First-principles data

Crystal; Space group; Case; Functional; Remark; Result
KLaTi2O6; P4/mmm; V_La (q = 0) defect, 40-atom cell, chemical potentials of the pure elements; LDA; -; E_f 13.35 eV
InAlO3; R32; N_O defect (4-fold site), 4.17% N doping; HSE06@PBE; doubtful; calculated largest spacing between adjacent energy levels near the Fermi level 2.089 eV
AlVC2; P63mc; -; GGA-PBEsol; -; V/N 11.5 Å3/atom
MnFePtNi; Pmm2; Pb_Pt defect, 1 in every 8 substituted; GGA-PBE; -; "density of states N(E) averaged over approximately EF ± 0.4 eV 0.978 states/eV per atom; spin polarisation near the Fermi level -0.16 %; total spin moment per cell 0.391 μ_B; maximum spin magnetic moment on a single atom 3.425 μ_B"
Ta; Im-3m; Nb_Ta defect, 1 in every 32 substituted; PET-OMat-S (machine-learned potential); -; ΔE_sub 0.00 eV
PdNb2S6; C2/m; sheet, 1L nanosheet; rev-vdW-DF2; -; cleaving energy 0.38 J/m2
NaCu3TiSe4; P-43m; -; GGA-PBE; -; static εr 7.8
HgZnS2; P3m1; (11-20) surface, 4.0 Å film; rev-vdW-DF2; -; calculated min. direct gap 2.111 eV
(100)-oriented InAl2PAs2 surface; I-4m2; 10.1 Å slab; GGA-PBEsol; -; calculated energy gap 0.60 eV
NbSSe; -; P_Se defect in a sheet, 25% P doping; GGA-PBEsol; doubtful; electron work function 6.02 eV
AuCu2Sn; Ama2; -; PBE+rVV10L; -; calculated energy gap 0.00 eV
γ-SnF2; P41212; (001) surface, 6.1 Å film; LDA; -; calculated energy gap 2.88 eV